Computed values

DFT-LDA predicts that BaZnIn [C2/m, monoclinic] has a density of states within about 0.2 eV of the Fermi energy of 0.815 states/eV per atom.
WC predicts that NiMn2S4 [C2/m] (remark: not the ground state) has a density of states within about 0.2 eV of the Fermi energy of 0.715 states/eV per atom, a degree of spin polarisation around EF of 9.53 % and a largest local spin magnetic moment μ_spin of 1.169 μ_B.
r2SCAN meta-GGA gives CeLi₂Au₃ [P4/mmm, tetragonal] a density of states within about 0.2 eV of the Fermi energy of 0.993 states/eV per atom.
r2SCAN meta-GGA predicts that FeNi₄In₅ [P4/mmm, tetragonal] has a density of states within about 0.2 eV of the Fermi energy of 0.478 states/eV per atom, a degree of spin polarisation around EF of -22.01 % and a largest local spin magnetic moment μ_spin of 2.519 μ_B.
revTPSS gives ZrTaSiGe [Pmmm, orthorhombic] a density of states within about 0.2 eV of the Fermi energy of 0.501 states/eV per atom and a mean Fermi speed of 5.937 10⁵ m/s.
DFT (PBEsol) predicts that LaFeSi [P4/nmm, tetragonal] ((100) in-plane biaxial strain of +3%) has a density of states within about 0.2 eV of the Fermi energy of 0.930 states/eV per atom, a strain energy of 13.16 meV/atom and an average in-plane stress (σxx + σyy)/2 (tensile > 0) of 3.413 GPa.
HLE17 predicts that NbMo₆ [R-3m, rhombohedral] (under biaxial strain of +2.4% in the (0001) plane, other dimensions fixed) has a density of states within about 0.2 eV of the Fermi energy of 0.631 states/eV per atom.
optB86b-vdW predicts that InGeBi [Cm] (on the lattice of InGeSb) has a density of states within about 0.2 eV of the Fermi energy of 0.412 states/eV per atom.
DFT (PBEsol) predicts that Zr₂Ti₄GeAs₂ [Amm2, orthorhombic] ((001) in-plane biaxial strain of +2%) (remark: doubtful: the average over energy may be far from the value at the Fermi level itself, and can even change the other way) has a density of states within about 0.2 eV of the Fermi energy of 0.491 states/eV per atom.
HSE06 hybrid DFT gives BaSb [P63/mmc] a density of states within about 0.2 eV of the Fermi energy of 0.951 states/eV per atom and a mean Fermi speed of 4.376 10⁵ m/s.
r2SCAN+rVV10 predicts that CuGe₄Se₃Te₂ [I4mm, tetragonal] (pressure: 3 GPa) has a density of states within about 0.2 eV of the Fermi energy of 0.345 states/eV per atom.
rSCAN gives Ta₅Mo₂ [R-3m, rhombohedral] a density of states within about 0.2 eV of the Fermi energy of 0.944 states/eV per atom.